DFT results

LAK on r²SCAN geometries run on InGaZnO4 (R3m) with Ti on 25% of the Zn sites (3.1×10²¹ cm⁻³), crystal with Ga and Zn in separate layers, periodic array of neutral dopants, at the undoped r2SCAN lattice, site symmetry m, no spin-orbit coupling (remark: not checked against measurements; another form is close in energy, and other methods may prefer it; the valence band edge is ill-defined) finished: mean energy of the second-lowest majority-spin Ti d level in the conduction band (above the valence band edge) = 4.21 eV, bottom of the second-lowest majority-spin Ti d level in the conduction band (above the valence band edge) = 3.94 eV, top of the second-lowest majority-spin Ti d level in the conduction band (above the valence band edge) = 4.29 eV, filling of the second-lowest majority-spin Ti d level in the conduction band = 0.0 %, share on Ti of the second-lowest majority-spin Ti d level in the conduction band = 74 %